Computed values

With r²SCAN+rVV10, we obtain for monoclinic C<sub>13</sub>H<sub>19</sub>NO<sub>2</sub> (space group Cc) an electrons per atom (filled shells, C 2p) of 2.9, a band centre from the valence band top (filled shells, C 2p) of -4.85 eV, an electrons per atom (filled shells, H 1s) of 0.7, a band centre from the valence band top (filled shells, H 1s) of -5.39 eV, an electrons per atom (filled shells, O 2p) of 4.7 and a band centre from the valence band top (filled shells, O 2p) of -4.25 eV.
With r²SCAN, we obtain for hexagonal Zr<sub>3</sub>Ir<sub>2</sub>Sn<sub>3</sub> (space group P-62m) a states at the Fermi level of 0.58 per eV per atom.
With r²SCAN, we obtain for monoclinic Ca<sub>2</sub>CoSn<sub>2</sub> (space group C2/m) a resistivity times mean free path along worst axis of 46.2 ×10⁻¹⁶ Ω m².
With r²SCAN, we obtain for Sr3Pt2Au (space group Cmmm) a states at the Fermi level per eV per atom of its element (Sr 4d) of 0.41, a states at the Fermi level per eV per atom of its element (Pt 5d) of 0.077 and a states at the Fermi level per eV per atom of its element (Au 5d) of 0.027.
With r²SCAN, we obtain for tetragonal LaAu<sub>2</sub>AlSi (space group P4/nmm) an electrons per atom (filled shells, La 5d) of 2.3, a band centre from the Fermi level (filled shells, La 5d) of -2.58 eV, an electrons per atom (filled shells, La 4f) of 0.2, a band centre from the Fermi level (filled shells, La 4f) of -2.08 eV, an electrons per atom (filled shells, Au 5d) of 9.5 and a band centre from the Fermi level (filled shells, Au 5d) of -5.52 eV.
Calculations on C7H8N2O4 (space group P-1) with r²SCAN+rVV10 yield an elastic constant (C11) of 95.0 GPa, an elastic constant (C12) of 6.0 GPa, an elastic constant (C13) of 9.8 GPa, an elastic constant (C22) of 16.3 GPa, an elastic constant (C23) of 15.0 GPa and an elastic constant (C33) of 36.9 GPa.
Calculations on monoclinic Ba<sub>3</sub>TlBr (space group P2<sub>1</sub>/m) with r²SCAN+rVV10 yield a magnetic moment of 0.09 μB/atom.
Calculations on triclinic MgNiCo<sub>5</sub>O<sub>12</sub> (space group P1) with r²SCAN+U+rVV10 yield a hole mass (at 7° from b) of 3.5 m_e and a hole mass (at 12° from the normal to the bc plane) of 5.5 m_e.
Calculations on Ca7MnN6 (space group Pbcn) with r²SCAN shifted to the HSE06 gap yield a computed onset above band gap of 0.01 eV, an onset of direct absorption at 10 per μm of 1.47 eV, a direct absorption at 589 nm of 8.9 per μm and an efficiency of an ideal solar cell 0.5 μm thick by direct absorption of 32.4 %.
With r²SCAN, we obtain for NbAs (space group I41md) a mean Bader charge (Nb) of 1.12 e and a mean Bader charge (As) of -1.12 e.
Calculations on triclinic FeW<sub>3</sub>(PO<sub>4</sub>)<sub>6</sub> (space group P1) with r²SCAN+U yield a bulk over shear modulus of 1.53, a longitudinal sound speed of 5.19 km/s, a transverse sound speed of 3.06 km/s, a mean sound speed of 3.40 km/s, a Debye temperature of 422 K and a minimum lattice thermal conductivity of 1.1 W/(m K).
With r²SCAN+rVV10, we obtain for monoclinic NaCuTeSe<sub>3</sub> (space group P2<sub>1</sub>/m) an electrons per atom (filled shells, Cu 3d) of 9.8, a band centre from the Fermi level (filled shells, Cu 3d) of -2.29 eV, an electrons per atom (filled shells, Te 5s) of 2.0, a band centre from the Fermi level (filled shells, Te 5s) of -12.21 eV, an electrons per atom (filled shells, Te 5p) of 3.2 and an electrons per atom (filled shells, Se 4p) of 4.7.